First-principles data

r2SCAN meta-GGA run on LiZn2FeS4 in Pmc21, (120) surface finished: WF = 6.0 eV
r2SCAN meta-GGA run on tetragonal Sn2Pd2Co2ScLi in P4mm, no. 99 finished: E_f = -0.5 eV atom⁻¹
r2SCAN meta-GGA run on trigonal Lu4O5 in P-3, no. 147 finished: mean atomic volume = 15 Å3/atom
r2SCAN+rVV10 run on Cu3AlP2 in Pna21 finished: computed band gap = 0.0 eV
r2SCAN+rVV10 run on monoclinic ScBiSe3 in P21/m, no. 11 finished: E_f = -1.2 eV atom⁻¹
r2SCAN+U run on orthorhombic CoI2O8 in Ama2, no. 40 (remark: the magnetic order is undecided) finished: largest atom-resolved magnetic moment = 0.90 Bohr magnetons, saturation magnetisation μ_0M_s = 0.08 T, FM stabilisation energy against the most favourable competing order = 0.0 meV per magnetic atom
r2SCAN meta-GGA run on Cm6NiSb2 in Immm, (001) surface finished: WF = 2.9 eV
the learned potential PET-MAD, at its own relaxed structure and not DFT's run on rhombohedral InRbGeCl6 in R3, no. 146 finished: equilibrium volume predicted by a machine-learned interatomic potential = 32.18 Å3/atom, MLIP formation energy (MLIP-relaxed structures) = -1.387 eV atom⁻¹, MLIP energy above competing phases (MLIP-relaxed structures) = 76 meV per atom
r2SCAN+DMFT on the frontier bands at 600 K, paramagnetic run on monoclinic Cr2Cu2GeO6 in C2/m, no. 12, bands: r2scan, kelvin: 600 finished: computed electronic gap of the paramagnetic phase from dynamical mean-field theory applied to the frontier bands = 3.6 eV, single-axis long-lived local moment of the paramagnetic phase with the frontier bands treated in DMFT = 3 Bohr magnetons
r2SCAN+U run on rhombohedral InNiBaO4 in R-3, no. 148 (remark: the magnetic order is undecided) finished: magnetic moment per atom = 0.1 μB/atom
r2SCAN meta-GGA run on monoclinic Cu3SiO5 in P21/m, no. 11 (remark: the magnetic order is undecided) finished: largest atom-resolved magnetic moment = 0.64 Bohr magnetons, saturation magnetisation μ_0M_s = 0.00 T, FM stabilisation energy against the most favourable competing order = -26 meV per magnetic atom
r2SCAN+U run on monoclinic RuScFeO5 in P21/c, no. 14 finished: computed band gap = 0.8 eV
HSE06 hybrid DFT run on trigonal VAlO4 in P3121, no. 152 finished: E_f = -2.7 eV atom⁻¹
HSE06 hybrid DFT run on monoclinic V2Mg5Cu2O12 in C2/m, no. 12 finished: largest atom-resolved magnetic moment = 0.69 Bohr magnetons, saturation magnetisation μ_0M_s = 0.00 T, FM stabilisation energy against the most favourable competing order = -113 meV per magnetic atom
r2SCAN meta-GGA run on tetragonal Th2Ag2N2TeSe in P4mm, no. 99 finished: B0 = 79 GPa
PBEsol+DMFT at 600 K with a fixed double counting, paramagnetic run on FePdSb4 in P2/m, double counting: fixed, kelvin: 600 finished: paramagnetic DMFT band gap = 0.0 eV, DMFT mass enhancement = 2.00, γ_DMFT per f.u. = 18.0 mJ/(mol K²), largest long-lived local moment along one axis in paramagnetic DMFT = 0.70 Bohr magnetons, largest instantaneous local magnetic moment along one axis from DMFT = 1.75 Bohr magnetons